Simulation summary

## Yb$_{2}$SnGe$_{2}$ [P4/mbm], Al$_{\mathrm{Ge}}$, 1 in 12
DFT-HSE06 results
remark: doubtful
density of states within about 0.4 eV of the Fermi energy: 0.356 states/eV per atom

## HfZr$_{5}$In$_{6}$ [Immm], Nb$_{\mathrm{Zr}}$ (site 3 of 3), 1 in 15
DFT-PBEsol results
density of states within about 0.4 eV of the Fermi energy: 0.656 states/eV per atom